[r²SCAN] FePd8 [I4/mmm], neutral Pd vacancy (next to 1 Fe and 11 Pd), 27-atom cell: density of states within about 0.4 eV of the Fermi energy = 0.883 states/eV per atom, spin polarization around the Fermi energy = -26.42 %, maximum spin magnetic moment on a single atom = 3.535 μB
[HSE] La2O [P4/mmm], (110) surface, 5.1 Å film: density of states within about 0.2 eV of the Fermi energy = 0.603 states/eV per atom
[EAM (force field)] monoclinic Ni2Pd4Fe3 [C2/m, no. 12]: volume per atom = 13.1 Å³ per atom
[DFT-LDA] Ni3Mg2Si Laves phase, neutral vacancy on the Mg sublattice (V_Mg), 24-atom cell (remark: doubtful: the cell isn't fully relaxed): density of states within about 0.4 eV of the Fermi energy = 0.504 states/eV per atom
[r²SCAN] rhombohedral TlOsO3 [R-3, no. 148], (11-20) surface, 10.7 Å film (remark: doubtful: the gap is so narrow that the bands may be crossed or inverted): calculated band gap E_g = 0.03 eV
[HSE06+D3(BJ)] CdI2-type SiS2 [P-3m1], Te substituting for S, 1 in 48: calculated widest gap in the density of states around E_F = 1.808 eV, calculated E_LUMO − E_HOMO = 1.808 eV
[HSE12s] monoclinic Ga9Au2Cu10Mg3Ca6 [P2, no. 3], far pair: density of states within about 0.4 eV of the Fermi energy = 0.372 states/eV per atom
[optB88-vdW] monoclinic GaNi4Ta [C2/m, no. 12], (1 0 0) surface, 8.5 Å film: density of states within about 0.2 eV of the Fermi energy = 0.666 states/eV per atom
[r²SCAN] L12 Ni3Ge: formation energy per atom = -0.24 eV/atom; vs expt.: formation enthalpy = -117 kJ/mol
[DFT-LDA] YScCu2O4 [P-3m1], (11-20) surface, 5.0 Å film: calculated band gap E_g = 1.88 eV
[AM05] Cr2GaC MAX phase [P63/mmc], Ta substituting for Ga, 1 in 8: density of states within about 0.4 eV of the Fermi energy = 0.853 states/eV per atom, total spin moment m_s of the cell = 0.010 μB, maximum spin magnetic moment on a single atom = 0.093 μB
[rMS-RPBEl] Cu3Au-type Pt3Ti, Pb on the Ti site (Pb_Ti), 1 in 8 (remark: doubtful: it includes the strain energy of another functional's geometry): substitution energy E_sub = 3.56 eV
[GGA-PBEsol] tetragonal iron trigallide (FeGa3) [P4_2/mnm, no. 136], In on the Ga site (In_Ga) (3-fold site), 1 in 24: substitution energy E_sub = 0.59 eV
[vdW-DF-cx] monoclinic Ni3NbTi4Ge4 [Pm, no. 6], Au on the Ni site (Au_Ni) (3-fold site), 1 in 6: density of states within about 0.4 eV of the Fermi energy = 0.707 states/eV per atom
[r2SCAN+D3(BJ)] tetragonal CuAg4 [P4/mmm, no. 123], (1 1 0) surface, 8.1 Å film: work function φ = 4.29 eV
[r2SCAN+D3(BJ)] orthorhombic HfSe5 [Cmcm, no. 63]: formation energy per atom = -0.75 eV/atom